DFT results

| Crystal | Symmetry | Case | Functional | Remark | Maximum change in position of a host atom [Å] |
|---|---|---|---|---|---|
| Ge3Si5 | R3m | neutral O at an interstitial site, 32-site supercell | DFT-PBE | - | 0.449 |
| GaAlNP | P3m1 | neutral N interstitial, 36-site supercell | DFT-PBEsol | - | 1.236 |
| Ga3AlGeO8 | Cm | neutral H interstitial, 26-atom cell | DFT-PBEsol | - | 0.202 |
| CSi3 | P-4m2 | neutral Si monovacancy (next to 2 C), 32-site supercell | DFT-PBEsol | - | 0.518 |
| Si2GeSn | R3m | neutral Ge interstitial, 52-site supercell | DFT-PBE | - | 0.105 |
| Mg2SnSiN4 | I-4 | neutral Mg interstitial, 32-site supercell | DFT-PBEsol | - | 0.521 |
| MgMn4O6 | P-1 | neutral O interstitial, 33-atom cell | DFT-PBEsol | - | 1.260 |
| SnSiS2Se2 | Pm | neutral Se interstitial, 24-site supercell | PBE+D3(BJ) | - | 0.706 |
| RuB2 | Pmmn | neutral H interstitial, 24-atom cell | DFT-r2SCAN | - | 0.031 |
| HfTiN2 | P4/mmm | neutral H at an interstitial site, 32-site supercell | DFT-PBE | - | 0.176 |
| YCoGa5 | P4/mmm | neutral Co interstitial, 28-site supercell | DFT-PBE | - | 0.296 |
| MgAl2TiO6 | P-3m1 | neutral O monovacancy (next to 1 Al), 40-site supercell | DFT-r2SCAN | - | 0.117 |
| Ti2HfCN2 | P3m1 | neutral B at an interstitial site, 24-site supercell | DFT-r2SCAN | - | 0.519 |
| CuHfTiSb3 | Pmm2 | neutral Cu interstitial, 24-site supercell | DFT-PBEsol | - | 0.261 |
| PtTl2 | I4/mcm | neutral H at an interstitial site, 24-site supercell | DFT-r2SCAN | - | 0.284 |
| CoNi3Si8 | Cmmm | neutral N interstitial, 24-atom cell | DFT-PBEsol | - | 0.321 |
| YNbO4 | P21 | neutral Li at an interstitial site, 24-site supercell | DFT-r2SCAN | - | 0.156 |
| Ti2CSi | Pmm2 | neutral Ti monovacancy (12-fold site), (001) biaxial strain ε = +0.8% (indexed on the ordered crystal's axes), 32 atoms per cell | DFT-PBEsol | - | 0.372 |
| Rb2O6IBr | R3m | neutral I interstitial, 30-site supercell | DFT-r2SCAN | - | 1.280 |
| K3Ta2NbO9 | P4/mmm | neutral F at an interstitial site, 30-site supercell | DFT-PBEsol | - | 1.207 |
| C | R-3m | neutral C vacancy (site 1 of 2), 36-site supercell | rev-vdW-DF2 | doubtful: the cells may differ in a second way, such as a distortion that only some of them made, so their differences needn't come from the stated change | 0.136 |
| TiN | - | neutral C at an interstitial site, 32-site supercell | DFT-PBE | - | 1.266 |
| HgZn3S3Se | P3m1 | neutral Se interstitial, 32-atom cell | DFT-PBEsol | - | 1.417 |
| BaCu2Se2 | I4/mmm | neutral Se interstitial, 25-atom cell | DFT-PBEsol | - | 1.578 |